Computed values

Q: What does r2SCAN+rVV10 give for a neutral Si atom on C's site in clean diamond(001)-2×1 slab (1.01 nm² cell) (remark: a structure isn't fully relaxed; its electronic state is in doubt)?
A: The Bader charge of the Si atom (in the fourth atomic layer (under a dimer row)) is 3.08 e.